- SnNiBr4, freestanding sheet: WC calculated energy band gap 0.4 eV
- Ca2CuBiO4 [#123]: PBE volume per atom 15 Å³ per atom